Simulation summary

Within LC-ωPBE-D3(BJ)/SMD//B3LYP-D4, the aqueous reaction H3PO4 + Se(GeH3)(GeH2OH) → P(O)(OH)2(OGeH2OH) + SeH(GeH3) (undissociated molecules at 1 mol/L in pure water, no explicit solvent) (remark: checked against only a few measurements) is found to have a ΔrG(25 °C) of 10.4 kJ mol⁻¹. The Ti-Sc pair (Ti(Hf)–Sc(Hf)) in polar orthorhombic hafnium oxide (space group Pca2_1, orthorhombic) (charge 0, spin 1/2, about C1 symmetry, nucleus: Sc with 7 O at 2.05 to 2.38 Å, part of the defect, 2.38 Å from the atom with the most spin) was studied in DD-PBE0 on HSE06 geometries (remark: not checked against measurements; a lower, rearranged state exists; the electron may be partly the host's own), where its CQ(⁴⁵Sc) equals -25.1 MHz.